Calculated properties

crystal  symmetry  system  method  result
(11-20) BaCu2Ga surface  R-3m  4.3 Å thick film  r2SCAN+D3(BJ)  work function 2.86 eV
(001) orthorhombic TiNiSi surface  -  10.4 Å thick film  LDA  density of states within about 0.2 eV of the Fermi level 0.831 states/eV per atom
CsCl-type CaHg  Pm-3m  -  GGA-PBEsol  density 7.742 g/cm³; mean distance to the nearest neighbour 3.225 Å; mean distance from Ca to its 8 nearest neighbours 3.225 Å
MoSSe  -  sheet  GGA-PBEsol  electron affinity 4.02 eV
CsI (caesium iodide)  -  (001)-cut slab, thickness ~12 Å, Rb replacing the outermost Cs atoms  rSCAN  electron affinity 1.66 eV
(11-20) Pb3SSeTe surface  P3m1  8.7 Å thick film  GGA-PBE  electron affinity 3.60 eV
(110) ordered Sn0.5Si0.5O2 surface  C222_1  15.4 Å thick film  r²SCAN  surface energy 0.61 J/m2
HfSn3O8  P2/m  -  GGA-PBE  lattice constant a 4.838 Å; lattice constant b 3.231 Å; lattice constant c 9.671 Å; β of the conventional cell 90.22 °
YAlO3 (yttrium monoaluminate)  R-3c  (11-20) surface, 7.9 Å thick film  r²SCAN  electron affinity 2.09 eV
In3Ga2AsSb4  R3m  Pb substituting for In (site 1 of 3), 11.1% Pb  GGA-PBEsol  lattice constant a 4.461 Å; lattice constant c 54.66 Å; mean distance from the doped site to its 4 nearest neighbours 2.894 Å; change in volume per atom 1.167 %
Ga4TeSeS2  -  2D sheet  r²SCAN  energy of formation -0.64 eV/atom
LiPd  -  (11-20)-cut slab, with a thickness of about 10 Å  LDA  work function 3.72 eV